Calculated properties

diamond-cubic Ge (Fd-3m), Cr on Ge's site, at the measured lattice, charge -1, spin 3/2, about C3v symmetry, nucleus: Ge with 4 Ge at 2.42 to 2.45 Å, 4.12 Å from the atom with the most spin, mean of 3 alike by PBEsol on HSE06 geometries (remark: may be spin-contaminated; sensitive to the k-mesh; rough, as it's sensitive to the k-mesh; the isotropic part lacks core polarization) → isotropic ⁷³Ge hyperfine constant -10.7 MHz, ⁷³Ge dipolar hyperfine constant T (A∥ = a_iso + 2T) -0.14 MHz
zinc-blende SiGe (F-43m), S on Si's site, an ordered alloy, charge +1, spin 1/2, about Td symmetry, nucleus: Ge with 4 Si at 2.40 Å, 6.69 Å from the atom with the most spin, mean of 12 alike by DD-PBE0 on HSE06 geometries (remark: the isotropic part lacks core polarization) → isotropic ⁷³Ge hyperfine constant -3.31 MHz, ⁷³Ge dipolar hyperfine constant T (A∥ = a_iso + 2T) -0.01 MHz